DFT results

PBE gives a nanosheet of In3AlGa2S6 (remark: doubtful: it includes the strain energy of another functional's geometry) a ΔE_mix vs. isostructural 2D InGaS2 and 2D InAlS2 of -4.355 meV per atom.